Relaxed structures from a DFT study of an N vacancy near the interface of pseudomorphic Al0.5Ga0.5N on GaN(0001)

They can include metastable forms and reference structures, such as a clean host or a free molecule. Learned potentials proposed many of the starting structures, and made any amorphous part.

A reaction's end (Al40Ga120HN159, charge +2), relaxed in r2SCAN:
320
Lattice="12.7344 0 0 0 11.0283 0 0 0 25.6158" pbc="T T T"
N 0 1.836 0.73
N 3.18 1.834 0.686
N 6.367 1.837 0.731
N 9.547 1.835 0.684
N 1.589 4.592 0.688
N 4.776 4.594 0.732
N 7.955 4.592 0.685
N 11.142 4.594 0.732
N 6.363 7.349 0.686
N 12.731 7.349 0.689
N 3.183 7.351 0.735
N 9.55 7.351 0.732
N 1.592 10.108 0.734
N 4.772 10.106 0.687
N 7.958 10.108 0.73
N 11.139 10.106 0.686
Ga 1.595 0.921 1.344
Ga 4.769 0.914 1.332
Ga 7.962 0.92 1.344
Ga 11.135 0.914 1.331
Ga 0.003 3.676 1.342
Ga 3.178 3.67 1.331
Ga 6.371 3.676 1.344
Ga 9.542 3.67 1.331
Ga 1.584 6.428 1.333
Ga 4.779 6.433 1.344
Ga 7.951 6.427 1.33
Ga 11.144 6.433 1.344
Ga 3.187 9.192 1.345
Ga 6.361 9.185 1.332
Ga 9.553 9.192 1.343
Ga 12.726 9.186 1.332
N 1.59 0.917 3.306
N 4.771 0.914 3.299
N 7.957 0.917 3.305
N 11.136 0.915 3.297
N 3.18 3.669 3.297
N 6.366 3.673 3.305
N 9.543 3.67 3.296
N 12.732 3.671 3.303
N 1.586 6.428 3.305
N 4.774 6.43 3.309
N 7.952 6.427 3.296
N 11.139 6.429 3.308
N 3.182 9.188 3.309
N 6.362 9.186 3.299
N 9.547 9.189 3.304
N 12.728 9.186 3.301
Ga 3.182 1.833 3.924
Ga 6.364 1.834 3.922
Ga 9.547 1.834 3.924
Ga 12.729 1.832 3.92
Ga 1.589 4.585 3.916
Ga 4.773 4.587 3.917
Ga 7.956 4.591 3.924
Ga 11.136 4.585 3.913
Ga 3.182 7.349 3.913
Ga 12.728 7.349 3.919
Ga 6.366 7.35 3.921
Ga 9.541 7.35 3.914
Ga 1.587 10.108 3.915
Ga 4.776 10.108 3.922
Ga 7.954 10.107 3.92
Ga 11.136 10.109 3.921
N 3.18 1.831 5.892
N 6.362 1.833 5.889
N 9.545 1.832 5.89
N 12.729 1.831 5.889
N 1.589 4.58 5.886
N 4.771 4.587 5.889
N 7.954 4.591 5.891
N 11.136 4.581 5.883
N 3.181 7.348 5.897
N 6.362 7.35 5.891
N 12.724 7.345 5.9
N 9.536 7.351 5.883
N 1.586 10.107 5.89
N 4.771 10.105 5.894
N 7.951 10.105 5.888
N 11.134 10.107 5.888
Ga 1.586 0.919 6.509
Ga 4.774 0.916 6.512
Ga 7.953 0.914 6.512
Ga 11.135 0.917 6.511
Ga 3.183 3.665 6.509
Ga 6.365 3.667 6.511
Ga 9.542 3.666 6.508
Ga 12.727 3.666 6.507
Ga 1.587 6.413 6.464
Ga 4.781 6.42 6.485
Ga 7.951 6.427 6.509
Ga 11.114 6.416 6.474
Ga 3.178 9.196 6.487
Ga 6.365 9.188 6.511
Ga 9.541 9.189 6.507
Ga 12.723 9.197 6.491
N 1.585 0.912 8.481
N 4.771 0.909 8.479
N 7.952 0.915 8.479
N 11.139 0.915 8.478
N -0.001 3.672 8.479
N 3.182 3.667 8.475
N 6.361 3.672 8.48
N 9.543 3.669 8.475
N 1.582 6.415 8.469
N 4.771 6.422 8.486
N 7.943 6.429 8.478
N 11.099 6.407 8.457
N 3.171 9.187 8.494
N 6.359 9.185 8.477
N 9.543 9.189 8.478
N 12.722 9.179 8.472
Ga 3.179 7.341 8.945
Ga 12.68 7.315 8.935
Ga 3.184 1.828 9.102
Ga 6.363 1.832 9.107
Ga 9.544 1.833 9.102
Ga 12.726 1.833 9.107
Ga 1.595 4.57 9.102
Ga 4.771 4.574 9.107
Ga 7.954 4.59 9.102
Ga 11.132 4.572 9.092
Ga 6.366 7.356 9.103
Ga 9.525 7.356 9.091
Ga 1.571 10.115 9.096
Ga 4.781 10.108 9.104
Ga 7.95 10.11 9.106
Ga 11.129 10.111 9.101
H 0.909 8.012 10.596
N 0.18 7.422 11.024
N 0.004 1.841 11.072
N 3.189 1.826 11.061
N 6.356 1.836 11.07
N 9.549 1.852 11.062
N 1.624 4.597 11.063
N 4.765 4.602 11.069
N 7.963 4.604 11.062
N 11.164 4.612 11.058
N 6.34 7.355 11.063
N 9.555 7.366 11.059
N 1.577 10.081 11.075
N 4.76 10.085 11.065
N 7.945 10.111 11.069
N 11.126 10.129 11.065
Ga 1.6 0.933 11.708
Ga 4.775 0.915 11.72
Ga 7.957 0.927 11.705
Ga 11.129 0.947 11.719
Ga 3.199 3.649 11.721
Ga 0.015 3.682 11.711
Ga 6.376 3.676 11.706
Ga 9.546 3.679 11.712
Ga 4.776 6.421 11.719
Ga 7.945 6.43 11.714
Ga 11.068 6.401 11.714
Ga 3.183 9.217 11.738
Ga 6.365 9.192 11.722
Ga 9.535 9.209 11.711
Ga 1.742 6.38 11.765
Ga 12.677 9.314 11.811
N 6.404 3.7 13.65
N 11.202 6.471 13.621
N 1.628 0.936 13.652
N 4.747 0.898 13.676
N 7.995 0.945 13.651
N 11.114 0.909 13.678
N 0.044 3.701 13.651
N 3.16 3.654 13.676
N 9.531 3.672 13.67
N 1.587 6.417 13.687
N 7.937 6.424 13.67
N 4.806 6.457 13.651
N 3.216 9.201 13.659
N 6.34 9.175 13.677
N 9.585 9.218 13.654
N 12.7 9.188 13.715
Ga 0.004 1.842 14.287
Al 3.191 1.835 14.275
Ga 6.374 1.843 14.283
Al 9.553 1.848 14.27
Al 1.605 4.582 14.283
Ga 4.783 4.589 14.288
Al 7.965 4.601 14.268
Ga 11.156 4.597 14.282
Al 0.016 7.361 14.275
Ga 3.204 7.356 14.319
Al 6.379 7.361 14.271
Ga 9.556 7.368 14.283
Ga 1.601 10.125 14.309
Al 4.79 10.114 14.277
Ga 7.961 10.121 14.287
Al 11.127 10.128 14.296
N 3.154 1.821 16.16
N 9.521 1.825 16.156
N 0.034 1.859 16.233
N 6.399 1.858 16.231
N 1.565 4.579 16.162
N 4.809 4.617 16.232
N 7.93 4.58 16.154
N 11.179 4.621 16.225
N 6.338 7.334 16.155
N 12.709 7.334 16.153
N 3.22 7.373 16.248
N 9.59 7.372 16.226
N 1.627 10.129 16.243
N 4.744 10.091 16.159
N 7.991 10.129 16.233
N 11.11 10.097 16.172
Al 1.6 0.929 16.817
Ga 4.771 0.917 16.818
Al 7.967 0.927 16.809
Ga 11.135 0.923 16.822
Al 0.009 3.683 16.812
Ga 3.182 3.672 16.821
Al 6.378 3.681 16.809
Ga 9.546 3.677 16.814
Ga 1.588 6.428 16.826
Al 4.789 6.437 16.819
Ga 7.956 6.43 16.814
Al 11.153 6.44 16.812
Al 3.195 9.198 16.824
Ga 6.363 9.188 16.818
Al 9.556 9.196 16.815
Ga 12.727 9.188 16.822
N 1.629 0.942 18.701
N 7.997 0.942 18.695
N 0.037 3.699 18.696
N 6.405 3.699 18.695
N 4.814 6.455 18.701
N 11.181 6.456 18.696
N 3.221 9.213 18.704
N 9.587 9.211 18.698
N 4.746 0.902 18.767
N 11.113 0.904 18.769
N 3.155 3.659 18.768
N 9.523 3.661 18.763
N 1.562 6.417 18.77
N 7.931 6.417 18.763
N 6.337 9.173 18.766
N 12.705 9.173 18.768
Ga 0.01 1.846 19.348
Al 3.182 1.837 19.346
Ga 6.378 1.845 19.345
Al 9.547 1.839 19.343
Al 1.589 4.593 19.346
Ga 4.787 4.6 19.348
Al 7.957 4.595 19.342
Ga 11.153 4.602 19.346
Al 6.366 7.351 19.345
Ga 9.561 7.358 19.347
Al 12.732 7.351 19.348
Al 4.774 10.109 19.347
Ga 7.968 10.117 19.346
Al 11.139 10.108 19.344
Ga 3.195 7.358 19.35
Ga 1.601 10.116 19.35
N 3.15 1.818 21.232
N 9.516 1.819 21.23
N 1.558 4.575 21.232
N 7.925 4.576 21.229
N 6.334 7.332 21.231
N 12.7 7.332 21.233
N 4.742 10.089 21.233
N 11.108 10.089 21.231
N 0.032 1.857 21.302
N 6.399 1.857 21.3
N 4.808 4.614 21.302
N 11.175 4.614 21.3
N 3.216 7.371 21.303
N 9.583 7.371 21.301
N 1.624 10.128 21.303
N 7.991 10.128 21.3
Al 1.597 0.923 21.875
Ga 4.768 0.915 21.873
Al 7.964 0.923 21.872
Ga 11.134 0.915 21.872
Al 0.005 3.68 21.875
Ga 3.176 3.671 21.874
Al 6.373 3.679 21.873
Ga 9.543 3.672 21.872
Ga 1.584 6.428 21.875
Al 4.782 6.436 21.875
Ga 7.951 6.428 21.873
Al 11.148 6.436 21.875
Al 3.189 9.194 21.875
Ga 6.36 9.185 21.873
Al 9.556 9.194 21.873
Ga 12.726 9.186 21.874
N 1.628 0.939 23.767
N 4.741 0.898 23.83
N 7.994 0.939 23.765
N 11.108 0.898 23.828
N 0.036 3.697 23.767
N 3.149 3.656 23.83
N 6.403 3.696 23.766
N 9.516 3.656 23.828
N 1.557 6.413 23.831
N 7.925 6.413 23.829
N 4.811 6.453 23.768
N 11.178 6.453 23.767
N 3.219 9.21 23.768
N 6.333 9.17 23.83
N 9.586 9.21 23.766
N 12.7 9.17 23.831
Ga 0.004 1.84 24.392
Al 3.181 1.835 24.401
Ga 6.372 1.84 24.392
Al 9.547 1.836 24.4
Al 1.589 4.593 24.402
Ga 4.781 4.597 24.393
Al 7.956 4.592 24.4
Ga 11.147 4.597 24.393
Al 6.364 7.35 24.401
Al 12.731 7.35 24.403
Ga 3.188 7.354 24.394
Ga 9.555 7.354 24.393
Ga 1.596 10.111 24.394
Al 4.772 10.107 24.402
Ga 7.963 10.112 24.392
Al 11.139 10.107 24.401

A reaction's end (Al40Ga120HN159, charge +2), relaxed in r2SCAN:
320
Lattice="12.7344 0 0 0 11.0283 0 0 0 25.6158" pbc="T T T"
N 3.18 1.837 0.687
N 6.367 1.839 0.731
N 9.545 1.837 0.684
N 12.733 1.839 0.732
N 1.587 4.594 0.689
N 4.774 4.596 0.734
N 7.954 4.594 0.685
N 11.141 4.596 0.731
N 3.183 7.353 0.735
N 6.362 7.351 0.687
N 9.549 7.354 0.73
N 12.73 7.351 0.687
N 1.591 10.11 0.732
N 4.771 10.108 0.687
N 7.958 10.11 0.731
N 11.137 10.108 0.684
Ga 1.594 0.922 1.342
Ga 4.769 0.916 1.331
Ga 7.961 0.922 1.345
Ga 11.132 0.915 1.33
Ga 0.001 3.679 1.344
Ga 3.176 3.672 1.333
Ga 6.37 3.678 1.344
Ga 9.541 3.672 1.331
Ga 1.583 6.43 1.333
Ga 4.779 6.436 1.345
Ga 7.951 6.43 1.332
Ga 11.143 6.436 1.342
Ga 3.186 9.194 1.344
Ga 6.36 9.187 1.332
Ga 9.552 9.193 1.344
Ga 12.725 9.188 1.33
N 1.589 0.919 3.304
N 4.77 0.917 3.298
N 7.955 0.919 3.305
N 11.133 0.916 3.295
N 3.176 3.673 3.302
N 6.364 3.675 3.306
N 9.541 3.674 3.296
N 12.729 3.676 3.308
N 1.584 6.431 3.305
N 4.773 6.433 3.31
N 7.952 6.431 3.298
N 11.136 6.435 3.303
N 3.181 9.191 3.309
N 6.361 9.188 3.299
N 9.546 9.19 3.304
N 12.726 9.19 3.296
Ga 3.18 1.833 3.921
Ga 6.363 1.836 3.922
Ga 9.545 1.838 3.924
Ga 12.726 1.832 3.913
Ga 1.586 4.591 3.919
Ga 4.772 4.591 3.916
Ga 7.954 4.595 3.925
Ga 11.13 4.596 3.914
Ga 3.18 7.352 3.913
Ga 6.366 7.353 3.923
Ga 9.543 7.352 3.92
Ga 12.723 7.355 3.915
Ga 1.583 10.109 3.915
Ga 4.775 10.111 3.922
Ga 7.954 10.109 3.922
Ga 11.135 10.109 3.923
N 3.179 1.831 5.889
N 6.361 1.836 5.891
N 9.543 1.837 5.889
N 12.725 1.828 5.882
N 1.581 4.59 5.899
N 4.771 4.591 5.891
N 7.95 4.595 5.892
N 11.126 4.597 5.883
N 3.179 7.352 5.898
N 6.362 7.351 5.894
N 9.541 7.352 5.888
N 12.72 7.356 5.885
N 1.582 10.108 5.888
N 4.772 10.109 5.892
N 7.952 10.108 5.889
N 11.133 10.107 5.888
Ga 1.584 0.918 6.506
Ga 4.773 0.918 6.513
Ga 7.953 0.916 6.512
Ga 11.13 0.914 6.508
Ga 3.184 3.665 6.492
Ga 6.365 3.67 6.51
Ga 9.538 3.673 6.508
Ga 12.705 3.662 6.475
Ga 1.572 6.439 6.464
Ga 4.778 6.426 6.487
Ga 7.955 6.431 6.513
Ga 11.129 6.434 6.507
Ga 3.177 9.203 6.484
Ga 6.365 9.191 6.512
Ga 9.541 9.189 6.511
Ga 12.722 9.194 6.507
N 1.587 0.914 8.478
N 4.767 0.913 8.482
N 7.952 0.917 8.48
N 11.132 0.916 8.474
N 3.169 3.671 8.473
N 6.356 3.672 8.483
N 9.537 3.676 8.475
N 12.691 3.655 8.457
N 1.571 6.434 8.469
N 4.767 6.425 8.495
N 7.949 6.432 8.48
N 11.136 6.435 8.479
N 3.173 9.194 8.484
N 6.36 9.187 8.478
N 9.542 9.188 8.478
N 12.726 9.192 8.473
Ga 1.535 4.568 8.938
Ga 3.172 7.356 8.941
Ga 3.179 1.828 9.101
Ga 6.363 1.83 9.108
Ga 9.543 1.838 9.102
Ga 12.722 1.818 9.091
Ga 4.773 4.574 9.097
Ga 7.952 4.595 9.102
Ga 11.116 4.599 9.092
Ga 6.371 7.358 9.104
Ga 9.54 7.354 9.106
Ga 12.712 7.366 9.101
Ga 1.571 10.11 9.105
Ga 4.781 10.108 9.105
Ga 7.954 10.109 9.108
Ga 11.129 10.11 9.1
H 2.622 5.071 10.599
N 1.75 4.72 11.022
N 0.022 1.842 11.058
N 3.191 1.813 11.066
N 6.355 1.831 11.072
N 9.556 1.846 11.062
N 4.75 4.597 11.075
N 7.964 4.599 11.062
N 11.166 4.605 11.058
N 6.348 7.349 11.065
N 0.013 7.377 11.062
N 9.551 7.352 11.07
N 1.591 10.089 11.068
N 4.76 10.069 11.064
N 7.949 10.107 11.07
N 11.14 10.122 11.06
Ga 1.602 0.904 11.714
Ga 4.783 0.887 11.722
Ga 7.964 0.919 11.704
Ga 11.133 0.92 11.713
Ga 12.668 3.632 11.716
Ga 6.389 3.668 11.707
Ga 9.548 3.676 11.712
Ga 4.812 6.415 11.741
Ga 7.965 6.43 11.719
Ga 11.148 6.444 11.71
Ga 3.172 9.176 11.717
Ga 6.37 9.187 11.722
Ga 9.547 9.196 11.704
Ga 12.712 9.213 11.72
Ga 3.265 3.568 11.809
Ga 1.616 6.592 11.768
N 0.062 3.711 13.622
N 1.632 0.934 13.654
N 4.748 0.895 13.678
N 7.997 0.942 13.65
N 11.123 0.912 13.671
N 3.166 3.646 13.713
N 6.404 3.697 13.65
N 9.533 3.666 13.67
N 1.575 6.436 13.688
N 7.931 6.418 13.675
N 4.804 6.455 13.661
N 11.184 6.459 13.651
N 3.218 9.2 13.652
N 6.341 9.172 13.677
N 9.587 9.214 13.651
N 12.704 9.179 13.676
Ga 0.012 1.837 14.284
Al 3.192 1.816 14.297
Ga 6.377 1.837 14.285
Al 9.557 1.844 14.267
Al 1.608 4.604 14.276
Ga 4.798 4.592 14.308
Al 7.969 4.599 14.27
Ga 11.149 4.608 14.282
Ga 3.197 7.364 14.32
Al 6.382 7.362 14.277
Ga 9.555 7.361 14.283
Al 12.727 7.369 14.283
Ga 1.589 10.109 14.291
Al 4.788 10.107 14.275
Ga 7.967 10.116 14.284
Al 11.142 10.118 14.271
N 3.155 1.816 16.172
N 9.523 1.822 16.154
N 0.037 1.863 16.227
N 6.4 1.857 16.232
N 1.564 4.582 16.154
N 4.811 4.616 16.242
N 7.932 4.577 16.155
N 11.183 4.614 16.225
N 6.337 7.333 16.159
N 12.706 7.337 16.162
N 3.219 7.372 16.25
N 9.585 7.371 16.23
N 1.626 10.127 16.234
N 4.744 10.089 16.158
N 7.991 10.128 16.232
N 11.114 10.095 16.157
Al 1.599 0.923 16.817
Ga 4.776 0.912 16.823
Al 7.969 0.924 16.808
Ga 11.137 0.919 16.814
Al 0.011 3.683 16.813
Ga 3.179 3.672 16.823
Al 6.381 3.678 16.815
Ga 9.548 3.672 16.813
Ga 1.584 6.431 16.826
Al 4.789 6.439 16.824
Ga 7.957 6.429 16.816
Al 11.15 6.438 16.811
Al 3.193 9.198 16.821
Ga 6.364 9.187 16.818
Al 9.559 9.196 16.809
Ga 12.726 9.19 16.821
N 1.627 0.94 18.699
N 7.997 0.941 18.695
N 0.039 3.699 18.696
N 6.406 3.697 18.698
N 4.814 6.455 18.704
N 11.18 6.454 18.695
N 3.22 9.213 18.703
N 9.588 9.212 18.695
N 4.747 0.901 18.77
N 11.114 0.903 18.763
N 3.154 3.659 18.768
N 9.523 3.66 18.763
N 1.562 6.416 18.77
N 7.93 6.416 18.765
N 6.337 9.173 18.767
N 12.704 9.173 18.768
Ga 0.009 1.845 19.348
Al 3.181 1.836 19.345
Ga 6.38 1.843 19.347
Al 9.549 1.837 19.341
Al 1.589 4.593 19.348
Ga 4.787 4.6 19.35
Al 7.958 4.594 19.343
Ga 11.153 4.601 19.346
Al 6.367 7.351 19.347
Ga 9.561 7.359 19.345
Al 12.73 7.351 19.346
Al 4.774 10.107 19.348
Ga 7.97 10.116 19.344
Al 11.139 10.109 19.343
Ga 3.194 7.359 19.351
Ga 1.601 10.115 19.351
N 3.149 1.818 21.232
N 9.516 1.819 21.229
N 1.557 4.575 21.233
N 7.925 4.575 21.23
N 6.333 7.333 21.233
N 12.7 7.333 21.232
N 4.741 10.089 21.234
N 11.108 10.09 21.23
N 0.032 1.858 21.301
N 6.399 1.857 21.301
N 4.808 4.614 21.303
N 11.175 4.614 21.3
N 3.215 7.371 21.304
N 9.583 7.371 21.299
N 1.623 10.128 21.303
N 7.991 10.129 21.299
Al 1.597 0.923 21.875
Ga 4.767 0.915 21.874
Al 7.965 0.923 21.872
Ga 11.133 0.915 21.872
Al 0.005 3.68 21.875
Ga 3.175 3.671 21.875
Al 6.373 3.68 21.874
Ga 9.543 3.672 21.872
Ga 1.583 6.429 21.875
Al 4.781 6.437 21.875
Ga 7.951 6.429 21.873
Al 11.147 6.437 21.873
Al 3.189 9.194 21.876
Ga 6.36 9.186 21.874
Al 9.556 9.194 21.872
Ga 12.725 9.186 21.873
N 1.627 0.941 23.767
N 4.74 0.9 23.83
N 7.994 0.94 23.765
N 11.107 0.9 23.828
N 0.035 3.698 23.768
N 3.148 3.657 23.831
N 6.402 3.697 23.767
N 9.515 3.657 23.828
N 1.557 6.414 23.832
N 7.924 6.414 23.829
N 4.81 6.454 23.768
N 11.177 6.454 23.767
N 3.219 9.211 23.769
N 6.332 9.171 23.83
N 9.585 9.212 23.765
N 12.699 9.171 23.83
Ga 0.003 1.841 24.393
Al 3.18 1.837 24.402
Ga 6.372 1.841 24.392
Al 9.546 1.837 24.4
Al 1.588 4.594 24.403
Ga 4.78 4.598 24.394
Al 7.955 4.594 24.401
Ga 11.146 4.598 24.392
Ga 3.188 7.355 24.395
Al 6.364 7.351 24.402
Ga 9.554 7.356 24.392
Al 12.73 7.351 24.402
Ga 1.596 10.113 24.393
Al 4.772 10.108 24.402
Ga 7.963 10.113 24.392
Al 11.138 10.108 24.4

A reaction's end (Al40Ga120HN159, charge +2), relaxed in r2SCAN:
320
Lattice="12.7344 0 0 0 11.0283 0 0 0 25.6158" pbc="T T T"
N 0.001 1.839 0.73
N 3.181 1.837 0.688
N 6.369 1.839 0.732
N 9.549 1.837 0.684
N 1.59 4.595 0.69
N 4.777 4.597 0.739
N 7.957 4.594 0.688
N 11.144 4.596 0.73
N -0.001 7.351 0.688
N 3.186 7.352 0.74
N 6.364 7.35 0.693
N 9.553 7.353 0.732
N 1.594 10.109 0.734
N 4.773 10.107 0.69
N 7.961 10.11 0.732
N 11.141 10.108 0.684
Ga 1.595 0.922 1.343
Ga 4.77 0.917 1.33
Ga 7.966 0.923 1.341
Ga 11.137 0.916 1.33
Ga 0.003 3.678 1.343
Ga 3.176 3.672 1.332
Ga 6.374 3.678 1.343
Ga 9.547 3.672 1.33
Ga 1.585 6.43 1.333
Ga 4.781 6.436 1.349
Ga 7.957 6.43 1.33
Ga 11.148 6.435 1.343
Ga 3.187 9.194 1.345
Ga 6.363 9.189 1.331
Ga 9.557 9.194 1.341
Ga 12.728 9.188 1.331
N 1.591 0.918 3.306
N 4.773 0.917 3.298
N 7.962 0.922 3.303
N 11.14 0.918 3.296
N 0.001 3.677 3.305
N 3.179 3.673 3.305
N 6.37 3.675 3.31
N 9.549 3.676 3.296
N 1.591 6.433 3.307
N 4.779 6.433 3.328
N 7.96 6.432 3.302
N 11.146 6.434 3.305
N 3.184 9.19 3.315
N 6.367 9.191 3.303
N 9.555 9.192 3.303
N 12.732 9.189 3.299
Ga 3.182 1.832 3.922
Ga 6.368 1.832 3.918
Ga 9.554 1.84 3.924
Ga 12.731 1.837 3.921
Ga 1.587 4.593 3.924
Ga 4.775 4.582 3.911
Ga 7.964 4.593 3.922
Ga 11.141 4.594 3.921
Ga 3.176 7.354 3.916
Ga 6.38 7.359 3.913
Ga 9.556 7.355 3.918
Ga 12.732 7.355 3.925
Ga 1.585 10.11 3.921
Ga 4.776 10.113 3.922
Ga 7.965 10.113 3.916
Ga 11.143 10.112 3.925
N 3.181 1.832 5.888
N 6.366 1.833 5.886
N 9.552 1.841 5.888
N 12.732 1.838 5.887
N 1.587 4.596 5.894
N 4.774 4.586 5.911
N 7.96 4.595 5.889
N 11.141 4.596 5.888
N 3.19 7.348 5.926
N 0.003 7.353 5.894
N 6.377 7.358 5.911
N 9.555 7.356 5.885
N 1.59 10.105 5.892
N 4.773 10.111 5.893
N 7.964 10.113 5.883
N 11.143 10.111 5.889
Ga 4.792 6.425 6.385
Ga 1.583 0.918 6.51
Ga 4.774 0.924 6.513
Ga 7.965 0.922 6.509
Ga 11.141 0.92 6.515
Ga 3.164 3.661 6.501
Ga 6.383 3.663 6.505
Ga 9.555 3.674 6.515
Ga 12.724 3.672 6.515
Ga 1.578 6.425 6.506
Ga 7.981 6.427 6.503
Ga 11.142 6.431 6.511
Ga 3.182 9.205 6.504
Ga 6.374 9.215 6.499
Ga 9.554 9.193 6.512
Ga 12.728 9.193 6.514
N 1.575 0.915 8.476
N 4.77 0.921 8.478
N 7.965 0.93 8.473
N 11.138 0.923 8.476
N 3.147 3.647 8.465
N 6.373 3.664 8.473
N 9.545 3.683 8.476
N 12.726 3.678 8.481
N 1.57 6.429 8.492
N 7.976 6.431 8.469
N 11.141 6.429 8.477
N 3.173 9.21 8.492
N 6.375 9.236 8.463
N 9.549 9.191 8.478
N 12.726 9.189 8.477
N 4.744 6.447 8.617
Ga 3.163 1.808 9.111
Ga 6.374 1.817 9.113
Ga 9.555 1.848 9.111
Ga 12.721 1.84 9.113
Ga 4.749 4.429 9.094
Ga 1.574 4.583 9.114
Ga 7.962 4.594 9.117
Ga 11.134 4.594 9.114
Ga 3.079 7.411 9.081
Ga 9.572 7.358 9.113
Ga 12.706 7.362 9.11
Ga 6.51 7.459 9.089
Ga 1.559 10.123 9.112
Ga 4.778 10.124 9.113
Ga 7.982 10.139 9.114
Ga 11.138 10.119 9.11
H 4.936 6.364 9.622
N 6.346 7.357 11.045
N 0 1.837 11.072
N 3.18 1.838 11.064
N 6.353 1.836 11.07
N 9.548 1.842 11.066
N 1.602 4.611 11.065
N 4.755 4.609 11.054
N 7.952 4.599 11.066
N 11.138 4.596 11.072
N 0.01 7.359 11.065
N 9.543 7.354 11.07
N 1.588 10.092 11.069
N 4.765 10.092 11.064
N 7.949 10.11 11.069
N 11.141 10.113 11.065
Ga 1.588 0.922 11.714
Ga 4.765 0.92 11.723
Ga 7.96 0.924 11.71
Ga 11.135 0.922 11.719
Ga 3.17 3.666 11.727
Ga 6.374 3.672 11.712
Ga 9.547 3.674 11.72
Ga 12.724 3.676 11.712
Ga 1.565 6.426 11.725
Ga 7.963 6.426 11.723
Ga 11.136 6.428 11.713
Ga 3.175 9.202 11.71
Ga 6.367 9.2 11.727
Ga 9.55 9.197 11.71
Ga 12.718 9.195 11.724
Ga 4.796 6.42 11.77
N 3.212 9.194 13.639
N 1.622 0.933 13.654
N 4.739 0.896 13.676
N 7.986 0.94 13.654
N 11.108 0.903 13.677
N 0.031 3.697 13.653
N 3.151 3.656 13.677
N 6.391 3.697 13.652
N 9.515 3.661 13.677
N 1.568 6.421 13.666
N 7.92 6.418 13.675
N 4.798 6.454 13.666
N 11.173 6.453 13.654
N 6.334 9.171 13.676
N 9.579 9.21 13.654
N 12.699 9.173 13.677
Al 3.18 1.832 14.274
Ga 6.367 1.836 14.286
Al 9.548 1.84 14.271
Ga 12.731 1.839 14.285
Al 1.59 4.588 14.273
Ga 4.772 4.577 14.298
Al 7.957 4.595 14.273
Ga 11.14 4.596 14.286
Ga 3.175 7.357 14.306
Al 6.377 7.362 14.282
Ga 9.551 7.357 14.285
Al 12.725 7.359 14.271
Ga 1.581 10.111 14.285
Al 4.778 10.108 14.27
Ga 7.962 10.115 14.287
Al 11.137 10.114 14.272
N 3.148 1.819 16.159
N 9.515 1.819 16.158
N 0.028 1.856 16.233
N 6.392 1.856 16.233
N 1.557 4.579 16.156
N 4.802 4.614 16.236
N 7.922 4.576 16.158
N 11.17 4.612 16.233
N 6.33 7.332 16.161
N 12.702 7.331 16.155
N 3.211 7.369 16.239
N 9.577 7.369 16.233
N 1.622 10.124 16.23
N 4.737 10.087 16.154
N 7.984 10.126 16.234
N 11.107 10.09 16.159
Al 1.594 0.922 16.809
Ga 4.764 0.914 16.816
Al 7.962 0.923 16.81
Ga 11.131 0.915 16.815
Al 0.002 3.679 16.809
Ga 3.17 3.67 16.819
Al 6.371 3.678 16.813
Ga 9.54 3.671 16.815
Ga 1.578 6.427 16.822
Al 4.779 6.436 16.817
Ga 7.95 6.427 16.818
Al 11.145 6.435 16.809
Al 3.186 9.195 16.816
Ga 6.356 9.187 16.818
Al 9.553 9.193 16.81
Ga 12.723 9.185 16.815
N 1.625 0.938 18.696
N 7.991 0.939 18.697
N 0.034 3.697 18.696
N 6.399 3.696 18.699
N 4.808 6.453 18.701
N 11.176 6.454 18.696
N 3.217 9.21 18.7
N 9.583 9.21 18.697
N 4.741 0.899 18.766
N 11.109 0.901 18.766
N 3.149 3.657 18.768
N 9.517 3.658 18.766
N 1.558 6.414 18.769
N 7.925 6.415 18.768
N 6.332 9.171 18.767
N 12.701 9.171 18.765
Ga 0.006 1.843 19.343
Al 3.177 1.834 19.343
Ga 6.373 1.842 19.345
Al 9.544 1.836 19.341
Al 1.585 4.592 19.345
Ga 4.781 4.599 19.348
Al 7.953 4.592 19.343
Ga 11.149 4.6 19.343
Al 6.361 7.35 19.345
Al 12.727 7.35 19.344
Ga 3.189 7.357 19.349
Ga 9.557 7.357 19.344
Ga 1.597 10.114 19.346
Al 4.769 10.106 19.345
Ga 7.965 10.114 19.344
Al 11.136 10.107 19.341
N 3.147 1.818 21.232
N 9.514 1.818 21.23
N 1.556 4.575 21.233
N 7.922 4.575 21.232
N 6.33 7.332 21.233
N 12.698 7.332 21.232
N 4.739 10.088 21.233
N 11.106 10.088 21.23
N 0.03 1.856 21.3
N 6.396 1.856 21.302
N 4.805 4.613 21.304
N 11.173 4.613 21.3
N 3.214 7.37 21.304
N 9.581 7.37 21.301
N 1.622 10.127 21.302
N 7.988 10.127 21.301
Al 1.595 0.922 21.872
Ga 4.765 0.914 21.872
Al 7.962 0.922 21.871
Ga 11.132 0.914 21.869
Al 0.003 3.679 21.872
Ga 3.173 3.671 21.873
Al 6.37 3.679 21.873
Ga 9.541 3.671 21.87
Ga 1.581 6.428 21.873
Al 4.779 6.436 21.875
Ga 7.949 6.428 21.872
Al 11.146 6.436 21.872
Al 3.187 9.193 21.874
Ga 6.357 9.185 21.873
Al 9.554 9.193 21.871
Ga 12.724 9.185 21.871
N 1.627 0.939 23.767
N 4.74 0.899 23.831
N 7.994 0.94 23.766
N 11.108 0.899 23.828
N 0.036 3.697 23.767
N 3.149 3.656 23.833
N 6.401 3.697 23.769
N 9.516 3.657 23.829
N 1.558 6.413 23.833
N 7.924 6.414 23.832
N 4.81 6.454 23.771
N 11.178 6.454 23.767
N 3.219 9.21 23.77
N 6.332 9.17 23.832
N 9.586 9.211 23.766
N 12.7 9.17 23.83
Ga 0.004 1.841 24.39
Al 3.18 1.836 24.401
Ga 6.372 1.841 24.391
Al 9.548 1.837 24.398
Al 1.588 4.593 24.402
Ga 4.779 4.598 24.395
Al 7.956 4.593 24.4
Ga 11.147 4.598 24.39
Ga 3.188 7.355 24.395
Al 6.364 7.35 24.403
Ga 9.556 7.355 24.39
Al 12.731 7.351 24.401
Ga 1.596 10.112 24.392
Al 4.772 10.107 24.401
Ga 7.964 10.112 24.39
Al 11.139 10.108 24.398
